Computed values

The reaction La-O-H* + TiCl4 → La-O-TiCl3* + HCl (next cycle's ligand exchange; following O-H* + LaCp3 → O-La(C5H5)2* + CpH and then O-La(C5H5)2* + H2O → O-La(C5H5)(OH)* + CpH and then O-La(C5H5)(OH)* + H2O → O-La(OH)2* + CpH; the grafted La is bonded to two O and two OH of the surface) on hydroxylated α-cristobalite SiO2(101) (single silanols, 4.9 OH/nm²) (cell area 1.63 nm²) was studied in r²SCAN+rVV10 (remark: the starting surface has a lower form), where its vacuum-referenced highest occupied level of the reacted slab once any volatile product has desorbed equals -7.64 eV, its post-reaction slab LUMO (vs. vacuum, any volatile product removed) equals -3.87 eV and its outward dipole moment change Δμ per cell after the reaction step, relative to the surface before it, excluding any gas-phase product equals -0.32 e Å.

Within r²SCAN+rVV10, the etch step (*Ge)2(*GeH)GeH + HBr(g) → (*Ge)(*GeH)GeHBr + *GeH (HBr breaking the Ge-Ge back bond) on Ge(100)-(2×1), with one H on each dimer atom (1.28 nm² cell) (remark: its k-points omit Γ, so the gap may be too wide) is found to have a position of the slab's highest filled level prior to reaction, with the vacuum level set to zero of -4.93 eV, a lowest unoccupied level of the slab relative to the vacuum level before reaction of -3.54 eV, a vacuum-referenced energy of the slab's highest occupied state after reaction and desorption of any volatile product of -5.24 eV and an E_LUMO of the reacted slab (E_vac = 0, any gas product removed) of -3.82 eV.

The reaction Si(SiH3)4(g) → Si(SiH3)3* + SiH3* (dissociative adsorption) at the two atoms of one dimer (bare Si and bare Si) on otherwise hydrogen-terminated Si(001)-2×1 surface (cell area 2.36 nm²) was studied in r²SCAN+rVV10 (remark: its k-points omit Γ, so the gap may be too wide), where its ε_HOMO of the starting slab relative to the vacuum level equals -5.15 eV and its slab LUMO energy relative to vacuum before the reaction step equals -3.99 eV.